DFT results

Sc2Si3O9 [P63/mcm], (10-10) surface by DFT-r2SCAN → energy of adsorption of H₂O -0.92 eV